Simulation summary

Calculations on (1-ethyl-1,4-cyclohexadiene)(ethylbenzene)ruthenium adsorbed on amorphous HfO2 with 6.7 OH per nm² (1.19 nm² cell) with ωB97M-V//r2SCAN+rVV10 (remark: not checked against measurements; crowded by its periodic images; one patch of a glass that a learned potential made) yield a molecular adsorption energy (negative if bound) of -1.55 eV.